Formula  Case  Method  Remark  TS4 Gibbs energy ΔG referenced to the separate reactants at 25 °C (Ge–O bond rupture) [kJ mol⁻¹]  G_rel of the product complex (25 °C, reference: infinitely separated reactants) [kJ mol⁻¹]
aqueous Ge-O scission with H₃PO₄ as the etching species (GeF₃-OGe(OH)₃ cluster for GeO₂)  with 3 extra explicit water molecules and 1 M etchant, via an associative route  LC-ωPBE-D3(BJ)/SMD//B3LYP-D4  this method missed its lab check  -5.1  -49.3